Simulation summary

crystal & space group & system & functional & result \\
\hline
rhombohedral KScBi$_{2}$O$_{6}$ & R3 & R3 ordered phase, 38% dissimilar pairs & SevenNet-l3i5 (machine-learned potential) & heat of formation -1.73 eV per atom \\
orthorhombic Ba$_{7}$Y$_{3}$S$_{2}$ & Cmmm & - & MACE-MPA-0 (machine-learned potential) & lowest zone-center optical phonon frequency (negative if imaginary) 10.08 cm⁻¹ \\